Simulation summary

Formula & Symmetry & Theory & Elastic tensor component C$_{13}$ [GPa] & Elastic tensor component C$_{33}$ [GPa] & Elastic tensor component C$_{44}$ [GPa] & ν (Hill average) & Isotropic aggregate V$_{P}$ [km s⁻¹] & Transverse acoustic velocity v$_{T}$ in polycrystalline form [km s⁻¹] \\
\hline
ZnSiN$_{2}$ & R3m & optB88-vdW & 81.98 & 361.1 & 70.85 & 0.280 & 7.794 & 4.308 \\